DFT results

LaTi2BiO6 (space group I4mm, tetragonal)
functional: r2SCAN
ΔHf: -2.72 eV atom⁻¹

Hf3Al5 (space group Pmmm, orthorhombic), keeping the Hf3Ga5 lattice
functional: r2SCAN
mean nearest-neighbour distance: 2.829 Å
average distance from the Al site to its 12 nearest neighbors: 2.911 Å